Calculated properties

At the rev-vdW-DF2//r2SCAN+rVV10 level, a neutral P atom on N's site in clean AlN(000-1)-2×2 with Al adatoms (1.00 nm² cell) (remark: r2SCAN+rVV10 missed its lab check) shows a ΔE(5 → 1, adatom-bearing site) for segregation between atomic layers (negative if favourable) of -2.43 eV, a segregation energy to a threefold site of the outermost atomic layer from the fifth (negative values favor segregation) of -1.83 eV and an E_seg (atomic layer 5 → 3, negative if favorable) of -1.52 eV. According to RPBE//r2SCAN+rVV10, a neutral Te atom on As's site in (2×2) reconstruction of clean GaAs(111)B (1.66 nm² simulation cell) (remark: r2SCAN+rVV10 missed its lab check; the dopant has lost some of that site's bonds) has a ΔE(5 → 1, adatom-bearing site) for segregation between atomic layers (negative if favourable) of -0.43 eV.